{"formula": "In2GeS", "sg": "I-42d", "xc": "the Wannier-Mott model (on r²SCAN's masses and permittivity)", "remark": "by the Wannier-Mott model", "lowest singlet exciton binding energy based on G0W0 quasiparticle energies [eV]": 0.003}